r2SCAN run on La2Mg4RhCu in Amm2 finished: average volume of lanthanum atoms by Bader partitioning = 27.1 Å³, average volume of magnesium atoms by Bader partitioning = 12.8 Å³, average volume of rhodium atoms by Bader partitioning = 43.4 Å³, average volume of copper atoms by Bader partitioning = 36.9 Å³
r2SCAN+rVV10 run on LaSe2 in I4/mmm finished: Fermi-level DOS projected onto La 5d orbitals (per eV per La atom) = 0.023, Fermi-level DOS projected onto La 4f orbitals (per eV per La atom) = 0.023, Fermi-level DOS projected onto Se 4p orbitals (per eV per Se atom) = 0.19
r2SCAN+SOC run on orthorhombic ordered Mg₀.₅Zn₀.₅Te in Pna2₁ finished: VB spin splitting = 0.00 meV, spin splitting ΔCB = 0.00 meV
HSE06 run on K3NiO2 in P41212 finished: max abs(m) in Ni atomic spheres = 0.90 μB
r2SCAN run on orthorhombic ZrRh₆Ga₅ in Cmmm finished: real dielectric function ε1(633 nm) = 7.9, imaginary part of the dielectric function at 633 nm = 17
r2SCAN+rVV10 run on K2CeNp2S6 in C2/m finished: CBM effective mass = 1.70 m_0
r2SCAN+rVV10 run on monoclinic In₂Sn₂S₅ in C2/m finished: effective mass of electrons along the crystallographic b axis = 0.38 m_0, conduction-band effective mass at 3° from the c axis = 0.43 m_0, mn* at 3° to the bc-plane normal = 0.48 m_0
r2SCAN+rVV10 shifted to the HSE06 gap run on triclinic C₁₃H₁₀Cl₂O₃S in P1̄ finished: index of refraction at 52° to the a-axis for a wavelength of 589 nm = 1.62, index of refraction at 589 nm along a principal axis tilted 40° from b = 1.90, n(589 nm) at 31° from c = 1.96
r2SCAN run on monoclinic AuSc₄SeS₂ in P2/m finished: nearest-neighbour Sc–S distance = 2.61 Å, nearest-neighbour Au–Sc distance = 2.74 Å, nearest-neighbour Sc–Se distance = 2.75 Å
r2SCAN run on tetragonal Cu₃In in I4/mmm finished: formation energy per atom = 0.01 eV atom⁻¹
r2SCAN run on monoclinic IrGaSn₃ in C2/m finished: elastic constant C44 = 32.7 GPa, elastic constant C55 = 47.7 GPa, elastic constant C66 = 29.0 GPa, elastic constant C15 = 4.1 GPa, elastic constant C25 = 0.1 GPa, elastic constant C35 = -4.2 GPa
r2SCAN run on tetragonal Ti₅Co₄Ni in P4/mmm (remark: metallic, and in good metals electrons carry most of the heat) finished: Pugh's ratio B/G = 2.07, longitudinal elastic wave velocity (vl) = 6.33 km s⁻¹, transverse sound velocity = 3.43 km s⁻¹, average acoustic velocity = 3.83 km s⁻¹, Debye characteristic temperature = 480 K, minimum lattice thermal conductivity = 1.3 W m⁻¹ K⁻¹
r2SCAN run on orthorhombic Ca₂YCu₄Ge₄ in Immm finished: unscreened free-carrier plasma energy ħω_p = 3.76 eV, lowest unscreened intraband plasma energy over electric-field directions = 2.94 eV, lowest plasmon energy ħω_pl = 15.12 eV, percentage of solar radiation absorbed by an opaque slab = 50 %, luminous transmittance of a 10 nm thick film = 36 %, hyperbolic bandwidth = 0.00 eV
r2SCAN run on α-CsSO₂F finished: calculated E_gap = 4.98 eV
r2SCAN run on monoclinic TlGdBeF₆ in P2₁/m finished: net magnetization = 0.78 μ_B/atom
r2SCAN run on monoclinic Li₄PtCrO₆ in C2 finished: saturation magnetic polarisation Js = 0.22 T